Within r2SCAN+rVV10, Bi1 Ni2 S1 (Pmma, orthorhombic) is found to have an electrons per atom (filled shells, Ni 3d) of 8.9, a band centre from the Fermi level (filled shells, Ni 3d) of -2.21 eV, an electrons per atom (filled shells, Bi 6s) of 1.9, a band centre from the Fermi level (filled shells, Bi 6s) of -11.35 eV, an electrons per atom (filled shells, Bi 6p) of 3.1 and a band centre from the Fermi level (filled shells, Bi 6p) of -3.61 eV.